Calculated properties

| compound | space group | case | theory | remark | result |
|---|---|---|---|---|---|
| ZrGeTe₄ | Cmc2₁ | holes | HSE06 with spin–orbit coupling | - | Seebeck coefficient (1e+18 cm⁻³ doping, 300 K) 372 μV/K; Seebeck coefficient (1e+19 cm⁻³ doping, 300 K) 187 μV/K; Seebeck coefficient (1e+20 cm⁻³ doping, 300 K) 73 μV/K; Seebeck coefficient (1e+21 cm⁻³ doping, 300 K) 30 μV/K |
| In2P2O7 | P21/c | holes | r2SCAN with spin–orbit coupling | The holes are so heavy that they may hop rather than move in bands, which the calculation assumes | Seebeck coefficient (1e+18 cm⁻³ doping, 600 K) 771 μV/K; Seebeck coefficient (1e+19 cm⁻³ doping, 600 K) 572 μV/K; Seebeck coefficient (1e+20 cm⁻³ doping, 600 K) 374 μV/K; Seebeck coefficient (1e+21 cm⁻³ doping, 600 K) 178 μV/K |
| Y₃NaSiS₇ | P6₃ | - | r²SCAN | - | max. longitudinal piezo coefficient e 1.98 C/m2; max. longitudinal piezo coefficient d 56.2 pC/N; largest shear piezoelectric strain coefficient 60.8 pC/N; absolute value of the hydrostatic piezoelectric charge coefficient 13.3 pC/N; largest longitudinal piezoelectric voltage constant 196 mV m/N; maximum piezoelectric coupling k² for the thickness mode 23.5 % |
| BiCa₂Ba₂AsO | I4mm | at 600 K | r2SCAN+rVV10 | - | cubic anharmonic force as a percentage of the harmonic force at classical thermal displacements 23; percent 4-phonon contribution to τ⁻¹ of heat-carrying phonons 18; coherence contribution to lattice thermal conductivity in percent 11 |
| Cs2UO2Cl4 | C2/m | - | r2SCAN+rVV10 | - | one-dimensional r.m.s. amplitude of vibration of cesium atoms at 298 K 0.167 angstrom; one-dimensional r.m.s. amplitude of vibration of uranium atoms at 298 K 0.136 angstrom; one-dimensional r.m.s. amplitude of vibration of oxygen atoms at 298 K 0.184 angstrom; one-dimensional r.m.s. amplitude of vibration of chlorine atoms at 298 K 0.173 angstrom |
| monazite-type CaSeO₄ | - | - | r²SCAN | - | ε_inf 2.98; ionic dielectric constant 6.36; optical index n 1.73; birefringence magnitude 0.052; below-gap reflectance 0.071; α_el 7.47 Å³ per formula unit |
| NiCs₃F₇ | P4/mbm | - | r2SCAN+U | - | ε_inf 2.53; ionic dielectric constant 4.74; optical index n 1.59; birefringence magnitude 0.017; below-gap reflectance 0.052; α_el 17.1 Å³ per formula unit |
| PdCaTe | P6₃/mmc | conduction-band electrons | HSE06 with spin–orbit coupling | - | Seebeck coefficient (1e+18 cm⁻³ doping, 900 K) 33 μV/K; Seebeck coefficient (1e+19 cm⁻³ doping, 900 K) -152 μV/K; Seebeck coefficient (1e+20 cm⁻³ doping, 900 K) -233 μV/K; Seebeck coefficient (1e+21 cm⁻³ doping, 900 K) -189 μV/K |
| Y3SbO7 | Cmcm | - | r²SCAN | - | Froehlich coupling parameter of the electron polaron 2.62; e⁻ polaron binding energy 153 meV; electron polaron effective mass 0.98 m_e; hole Fröhlich parameter α_h 4.37; hole polaron binding energy 268 meV; mean longitudinal optical phonon energy 56 meV |
| hexagonal Gd₂O₂S | P3̄m1 | - | r²SCAN | - | minimum gadolinium–oxygen bond distance d_min 2.30 angstrom; minimum gadolinium–sulfur bond distance d_min 2.91 angstrom |
| Sn₂MnO₆ | P4₂/mnm | - | r2SCAN+U | - | averaged Mn self-IFC 423 N/m; averaged Sn self-IFC 417 N/m; averaged O self-IFC 243 N/m |
| SnSr₅Se₆ | C2/m | - | r2SCAN and r2SCAN+rVV10 | - | static ε_r 19.3 |